First-principles data

Task: estimate the r2SCAN+rVV10 result for CF2 on a Ge(100)-(2×1) slab whose dimer atoms each carry one H (molecular adsorbate, areal density 0.78 nm⁻²) (remark: not checked against measurements; at best metastable, as a reacted form is lower in r2SCAN+rVV10).
Answer: adsorption energy (negative if bound) -0.35 eV

Q: What does ωB97M-V//r2SCAN+rVV10 give for imidazole adsorbed on Si(100)-(2×1), with one Cl on each dimer atom (coverage 0.85 per nm², intact) (remark: not checked against measurements; a bond of the surface opens)?
A: The adsorption energy (negative if bound) is -0.68 eV.

Q: What does HSE06-D3//r2SCAN+rVV10 give for H2O on an amorphous Ta2O5 film surface with [OH] = 4.7 nm⁻² (molecular adsorbate, areal density 0.79 nm⁻²) (remark: not checked against measurements; one small patch, and a learned potential made the glass; the surface is metastable, as it has a lower form)?
A: The adsorption energy (negative if bound) is -0.71 eV.

Q: What does rev-vdW-DF2//r2SCAN+rVV10 give for O2 adsorbed on amorphous Al2O3 with 7.2 OH per nm² (coverage 0.90 per nm², intact) (remark: not checked against measurements; one small patch, and a learned potential made the glass; the surface is metastable, as it has a lower form)?
A: The adsorption energy (negative if bound) is -0.13 eV.

Task: estimate the r2SCAN+rVV10 result for adsorbed WF6 on the hydroxylated (-111) surface of monoclinic HfO2, with 2.3 terminal and 2.3 bridging OH groups per nm² (molecular adsorbate, areal density 0.76 nm⁻²) (remark: not checked against measurements).
Answer: adsorption energy (negative if bound) -2.74 eV

Task: estimate the r2SCAN+rVV10 result for Si(nPr)Cl3 adsorbed on TiN(111), with a full layer of O in the places of the next N, and H on one O in three (coverage 1.08 per nm², intact) (remark: not checked against measurements; an idealized termination).
Answer: adsorption energy (negative if bound) -0.76 eV

Task: estimate the rev-vdW-DF2 result for the Si-terminated MoSi2(10-11) slab (hexagonal bulk structure) with SiF2 adsorbed (remark: this method missed its lab check).
Answer: adsorption energy (negative if bound) -2.14 eV and formation energy (against HF(g), SiH4(g) and H2(g)) -3.24 eV

Q: What does rev-vdW-DF2 give for C2H6 on Ir(111) (remark: this method missed its lab check)?
A: The adsorption energy (negative if bound) is -0.27 eV and the formation energy (against CH4(g) and H2(g)) is 0.45 eV.

Q: What does HSE06-D3//r2SCAN+rVV10 give for atomic H adsorbed on α-quartz SiO2(0001) with 9.7 F per nm² (adsorbate loading of 0.70 per nm²) (remark: not checked against measurements)?
A: The adsorption energy (negative if bound) is -0.02 eV and the adsorption energy (against half a free H2 molecule) is 2.24 eV.

Task: estimate the RPBE-D3//r2SCAN+rVV10 result for EtNH2 adsorbed on hydroxylated monoclinic ZrO2(-111), with 4.5 bridging OH per nm² (molecular adsorbate, areal density 0.75 nm⁻²) (remark: not checked against measurements).
Answer: adsorption energy (negative if bound) -1.25 eV

Q: What does RPBE-D3//r2SCAN+rVV10 give for Mo(NMe2)4 adsorbed on amorphous Si3N4 with 4.3 NH2 and 4.3 NH per nm² (coverage 0.86 per nm², intact) (remark: not checked against measurements; partly dissociated, with a bond stretched by over 18%; one small patch, and a learned potential made the glass; the surface is metastable, as it has a lower form; a bond of the surface opens)?
A: The adsorption energy (negative if bound) is -1.32 eV.

Task: estimate the HSE06-D3//r2SCAN+rVV10 result for atomic F adsorbed on chlorinated rutile TiO2(110), with 2.6 terminal Cl and 2.6 bridging Cl per nm² (adsorbate loading of 0.87 per nm²) (remark: not checked against measurements; depends on the slab's thickness; a bond of the surface opens).
Answer: adsorption energy (negative if bound) -2.99 eV and adsorption energy (against half a free F2 molecule) -2.22 eV

Task: estimate the r2SCAN+rVV10 result for AlCl3 adsorbed on bare Mo(110) (coverage 0.89 per nm², intact) (remark: this method missed its lab check; counts from the monomer, though the vapour can be largely dimers; at best metastable, as a reacted form is lower in r2SCAN+rVV10).
Answer: adsorption energy (negative if bound) -2.75 eV

Task: estimate the r2SCAN+rVV10 result for Si0.5Ge0.5(100) with OH on each dimer's Si and H on its Ge, on alternate sides of the row, with adsorbed NH2 (molecular adsorbate, areal density 0.82 nm⁻²) (remark: not checked against measurements; one random arrangement of the alloy; at best metastable, as a reacted form is lower in r2SCAN+rVV10; a bond of the surface opens).
Answer: adsorption energy (negative if bound) -2.14 eV

Q: What does r2SCAN+rVV10 give for AlCl3 adsorbed on GaN(10-10) with one OH on each top Ga and one H on each top N (molecular adsorbate, areal density 1.01 nm⁻²) (remark: not checked against measurements; counts from the monomer, though the vapour can be largely dimers; at best metastable, as a reacted form is lower in r2SCAN+rVV10)?
A: The adsorption energy (negative if bound) is -2.43 eV.

Q: What does RPA@PBEsol//r2SCAN+rVV10 give for TiCl4 adsorbed on AlN(0001) with NH2 on 3/4 of the top Al atoms and NH3 on the remaining 1/4 (molecular adsorbate, areal density 1.00 nm⁻²) (remark: not checked against measurements; the slab has an unscreened polarization field)?
A: The adsorption energy (negative if bound) is -0.28 eV.